DFT results

## VSb₂O₆ (No. 162)
r2SCAN+U results
ΔHf: -1.78 eV per atom